Calculations on a (100)-oriented Zr5GaSn2 surface (space group #140) (11.1 Å film) with HSE06 yield a density of electronic states g(E) within roughly 0.2 eV on either side of the Fermi level of 0.790 states/eV per atom.
Calculations on neutral antisite sulfur on the tungsten sublattice (S_W) (site 2 of 3) in NbW3S7Se (space group #156) (36-atom cell) with r2SCAN+D3(BJ) yield a mean outward NN displacement Δr around the defect of 0.062 angstrom and a greatest distance moved by any host atom of 0.108 angstrom.
With r2SCAN, we obtain for Al substituting for Ga in chalcopyrite CuGaSe2 (space group I-42d) (1 in 8) a substitution energy of -0.7 eV.
Calculations on Zr3Cr2N5 (space group C2/m) with PBEsol yield an isotropic aggregate VP of 7.954 km/s, a speed of sound (shear waves, polycrystal) of 4.523 km/s and a Debye temperature ΘD from the average sound velocity of 684.0 K.
Calculations on CaRuSn (space group #129) with PBEsol yield a lowest q = 0 optical phonon frequency ν_opt (minus sign if imaginary) of 91.68 cm-1.
Calculations on neutral antisite palladium on the chlorine sublattice (Pd_Cl) in a sheet of PdCl2 (36-atom cell, Pd-rich) with HSE06 yield a defect formation enthalpy ΔHf of 2.1 eV.
With HISS, we obtain for a (110)-oriented ScTa4Fe5 surface (space group #123) (8.6 Å film) (remark: doubtful) an electron work function of 4.4 eV.
With PBEsol, we obtain for antimony at the germanium position (Sb_Ge) (next to 3 In) in Ba3In2Ge4 (space group #12) (1 in 12) a substitution energy of -0.3 eV.